Simulation summary

- monoclinic AlGaInSb3 [Cm], uniaxial strain ∥ [001]: -1.5%: GW (G0W0@r2SCAN) (remark: doubtful: the k-mesh, or the interpolation on it, may be too coarse) calculated Eg^dir 1.139 eV
- orthorhombic AgScBaTe3 [Cmcm]: rVV10 (remark: doubtful: the gap is so narrow that the bands may be inverted) average electron effective mass 0.67 mₑ